First-principles data

transition state of the gas-phase protolysis Ta((CH3)3CN)(N(CH3)2)3 + CH3OH → Ta((CH3)3CN)(N(CH3)2)2(CH3O) + HN(CH3)2, singlet path by ωB97X-D3(BJ) => length of the Ta-N bond being cleaved 2.17 Å, Ta–N Mayer BO (bond being broken) 0.69, length of the H-O bond being cleaved 1.13 Å, H–O Mayer BO (bond being broken) 0.60, Ta···O separation in the nascent bond 2.38 Å, Mayer bond order of the forming Ta-O bond 0.34
gas-phase reaction Ta(CH₃)(NH₂)₂Cl₂ + NH₃ → Ta(NH₂)₃Cl₂ + CH₄ by ωB97X-D3(BJ) => r_Ta–N (new bond in product 1) 1.99 Å, Mayer bond order of the new Ta-N bond in the first product 1.22, Hirshfeld stockholder charge on the first product's tantalum atom 0.71 e, length of the newly formed H–C bond in the second product 1.10 Å, BO_Mayer(H–C) of the new bond in product 2 1.00
reactant complex of the gas-phase protolysis Ta((CH3)3CN)(N(CH3)2)3 + HCOOH → Ta((CH3)3CN)(N(CH3)2)2(HCOO) + HN(CH3)2, singlet by ωB97X-D3(BJ) => distance between the Ta and N atoms whose bond is broken in the reaction 2.08 Å, bond order (Mayer) of the Ta–N bond broken on going from reactants to products 0.77, distance between the H and O atoms whose bond is broken in the reaction 1.04 Å, bond order (Mayer) of the H–O bond broken on going from reactants to products 0.79, r(Ta–O) for the bond made in the reaction 3.93 Å, tantalum-oxygen bond order from Mayer analysis for the bond that the reaction forms 0.02